substitutional Mn at a Si site of the coincidence interface joining Si-terminated CoSi2(111) to N-terminated wurtzite AlN(000-1), most energetically favourable site, 1 impurity atom per 1.10 nm², cell matching 9:13, misorientation 13.9°, strain on AlN 0.7%/0.7%
functional: r²SCAN
remark: an idealized interface, with no sites tried inside the AlN
Voronoi volume V_V of solute Mn: 12.7 Å^3